Mg diffusion along the Rh(111)/Al-terminated α-Al2O3(0001) coincidence interface, matched at 3:1 surface cells, rotated by 30°, Al2O3 strained by -2.2% and -2.2% | RPBE (remark: the same calculation in r2SCAN missed its lab check; an idealized interface; the cell's two interfaces act on each other across the thin layer) | energy of substitutional Mg above the most favourable Mg configuration there: 0.11 eV | energy of substitutional Mg paired with an Rh-site vacancy, relative to the lowest-energy Mg state there: 0.00 eV | relative energy of the Mg interstitial or interstitialcy, referenced to the most stable Mg state there: 0.98 eV